We ran optB88-vdW on Ba4SeS2Te (space group Pmmm) (remark: without LO-TO splitting) and found that its highest zone-center phonon frequency is 197 cm⁻¹.
We ran HSE12s on Nb2Pd (space group Fmmm) (+1% biaxial strain in the (100) plane, other dimensions held) (remark: doubtful: differences from other cells or methods may come from unequal k-meshes, smearings or other settings; without LO-TO splitting) and found that its highest zone-center phonon frequency is 227 cm⁻¹.
We ran HSE06 hybrid DFT on Mg3Sc3Cu2 (space group P-62m) (remark: without LO-TO splitting) and found that its highest zone-center phonon frequency is 283 cm⁻¹.
When CsYTe2 (space group P6_3/mmc) is calculated with DFT (PBEsol) (remark: without LO-TO splitting), the highest zone-center phonon frequency is 188 cm⁻¹.
When Cd2SiTe4 (space group I-42m) is calculated with r2SCAN meta-GGA (remark: without LO-TO splitting), the highest zone-center phonon frequency is 360 cm⁻¹.
We ran EAM (force field) on Ti3WAl2 (space group P-3m1) (remark: without LO-TO splitting) and found that its highest zone-center phonon frequency is 276 cm⁻¹.
When K2AuCuSe2 (space group C2/m) is calculated with SevenNet-0 (machine-learned potential) (remark: without LO-TO splitting), the highest zone-center phonon frequency is 262 cm⁻¹.
We ran r2SCAN meta-GGA on InAl3P2Sb2 (space group Cm) (biaxial ε_∥ = +1%, (001) plane) (remark: without LO-TO splitting) and found that its highest zone-center phonon frequency is 416 cm⁻¹.
When CuGaAl (space group F-43m) is calculated with vdW-DF3-opt2 (remark: without LO-TO splitting), the highest zone-center phonon frequency is 259 cm⁻¹.
When CdZn2In2O6 (space group R3m) (at 2.5 gigapascals) is calculated with HSE06 hybrid DFT (remark: without LO-TO splitting), the highest zone-center phonon frequency is 690 cm⁻¹.
We ran DFT-LDA on SrCaAu2 (space group Fm-3m) (remark: without LO-TO splitting) and found that its highest zone-center phonon frequency is 177 cm⁻¹.
We ran r2SCAN+D3(BJ) on ZrTeS4 (space group P2/m) (sheared by +5.4% between the [100] and [010] axes) (remark: without LO-TO splitting) and found that its highest zone-center phonon frequency is 319 cm⁻¹.
We ran DFT (PBEsol) on Sn5S2Se2Te (space group R3m) (biaxial ε_∥ = -1.2%, (10-10) plane) (remark: without LO-TO splitting) and found that its highest zone-center phonon frequency is 215 cm⁻¹.
We ran r2SCAN meta-GGA on RbLiGa2S4 (space group I-4) ((100) plane strained biaxially by +3%, remaining dimensions unchanged) (remark: without LO-TO splitting) and found that its highest zone-center phonon frequency is 357 cm⁻¹.
We ran DFT (PBEsol) on zirconium monogermanide (ZrGe) (space group Cmcm) (biaxial ε_∥ = +3%, (001) plane) (remark: without LO-TO splitting) and found that its highest zone-center phonon frequency is 245 cm⁻¹.
We ran DFT (PBEsol) on BaCaTe2 (space group P4/mmm) (remark: without LO-TO splitting) and found that its highest zone-center phonon frequency is 136 cm⁻¹.